Calculations on monoclinic Bi4SnSe4 [C2/m, no. 12] with GFN1-xTB (tight binding) yield a softest optical mode frequency at q = 0 (negative if unstable) of -123.0 cm^-1. With rVV10, we obtain for monoclinic TiCr2S6 [C2/m, no. 12] (under uniaxial strain of +1.5% in the [010] direction) a longest S–neighbour distance in the first coordination sphere of 2.434 angstrom and a mean strain normal to the load axis of -0.427 %. Calculations on orthorhombic ordered Ta2Al0.5Ga0.5 [Cmmm, no. 65] with PET-OMat-S (machine-learned potential) yield a GH of 79.94 GPa, a polycrystalline Young's modulus (Hill) of 207.1 GPa, a ν (Hill average) of 0.295, a polycrystalline longitudinal sound velocity of 4.599 km s⁻¹, a S-wave velocity of the polycrystalline material of 2.478 km s⁻¹ and an elastic Debye temperature θD of 317.6 K. With DFT-PBEsol, we obtain for cubic ZnCu7 [Fm-3m, no. 225] a bulk modulus K of 158 GPa. Calculations on TiNiCu4Al2 [Pmmm] (+2% biaxial strain in the (010) plane) with DFT-PBEsol yield a cell volume per atom of 13 Å^3/atom. With r2SCAN+rVV10, we obtain for hexagonal CuNiSn [P-62m, no. 189] (lattice fixed to that of PdNiSn) a density of states within about 0.2 eV of the Fermi energy of 0.516 states/eV per atom. Calculations on β-BeO with DFT (LDA) yield a static dielectric constant κ of 7. As measured, BeO (P63mc) has a static permittivity of 6.9 (ceramic, at 1 MHz). Calculations on Ga8Si3GeO4 [C2] (-3% biaxial strain in the (100) plane) with PET-MAD-S 1.6 (machine-learned potential) yield a cell volume per atom of 16 Å^3/atom.